- trigonal potassium tellurite (K2TeO3) (P-3, no. 147): r2SCANh calculated Eg^dir 4.89 eV, bandgap calculated with spin–orbit coupling (SOC) 4.66 eV, D_calc 3.51 g/cm^3, energy relative to competing phases -103 meV/atom
- anhydrite (CaSO4) (Cmcm): r2SCAN ε_elec from r2SCAN 2.61 [lab value: electronic permittivity 2.5 (anhydrite, polycrystal, optical frequencies)]
- CsSb2F7 (C2/c): evGW0 calculated energy band gap 7.93 eV
- Lu2GeI2 (R-3m): r2SCAN vertical energy gap from the conduction band edge to the next band up 2.60 eV, minimum VB1–VB2 splitting over states near the VBM 0.00 eV, effective hole mass mh* along the direction of smallest mass 0.56 m0, largest principal effective mass of holes 27.79 m0, depth of the highest opposite-spin valence state below the valence band maximum 0.00 eV, energy separation to the next band at the valence band maximum 0.00 eV
- tetragonal Ru2Ta(103) slab (I4/mmm, no. 139): r2SCAN+rVV10 vacuum work function 4.82 eV
- Ta6GaC4 (Cmcm): r2SCAN compression modulus 263 GPa
- HfTe4 (P4/mcc), temperature: 800: HSE06 (remark: without scattering by electrons; metallic, and in good metals electrons carry most of the heat; the lattice part leaves out scattering by electrons, so may be too high) largest principal value of the lattice thermal conductivity tensor at 800 K (HSE06, phonon BTE) 1.79 W/(m·K), average isotopically pure lattice thermal conductivity at 800 K (BTE, HSE06) 1.32 W/(m·K), a-axis lattice thermal conductivity at 800 K (BTE, HSE06) 1.08 W/(m·K), bb component of the lattice thermal conductivity tensor at 800 K (BTE with HSE06 force constants) 1.08 W/(m·K), BTE-predicted c-direction phonon thermal conductivity κph at 800 K in HSE06 1.79 W/(m·K)
- monoclinic Pd2AsTe (P21/c, no. 14): r2SCAN modulus of rigidity 26 GPa, modulus of elasticity in tension 72 GPa
- orthorhombic Li2GeTe3 (Cmc21, no. 36): r2SCAN net spin moment 0.00 μ_B/atom
- orthorhombic TiCuKSe3 (Cmcm, no. 63): r2SCAN D_calc 4.70 g/cm^3, energy relative to competing phases 29 meV/atom, E_coh per atom 3.97 eV/atom
- orthorhombic InMg2BiN4 (Pmn21, no. 31): HSE06 a-axis lattice thermal conductivity at room temperature (BTE, HSE06) 58.66 W/(m·K), bb component of the lattice thermal conductivity tensor at room temperature (BTE with HSE06 force constants) 34.66 W/(m·K), BTE-predicted c-direction phonon thermal conductivity κph at room temperature in HSE06 41.41 W/(m·K), HSE06 BTE mean free path Λ50 at 50% thermal conductivity accumulation at room temperature 306.0 nm, average isotopically pure lattice thermal conductivity at room temperature (BTE, HSE06) 45.83 W/(m·K), four-phonon scattering fraction for heat-carrying phonons at room temperature (BTE, HSE06) 4.0 %
- CuAu-type PtNi: r2SCAN ratio of the second-largest to the largest principal plasma energy 1, flat-surface absorptance averaged over the solar spectrum 27 %, daylight transmittance at a film thickness of 10 nm 19 %, localised surface plasmon Q factor (−ε1/ε2) for 300 nm light 0.601, reflectance R at λ = 300 nm 54 %, 300 nm reflectivity contrast between light polarizations 2 points